Crystal	Symmetry	Theory	Remark	Energy of mixing from Cu2HgBr3I and Cu2HgCl3I in the P1 structure [meV/atom]
Cu2HgBr2ClI	P1, no. 1	LAK	doubtful: it includes the strain energy of another functional's geometry	-0.779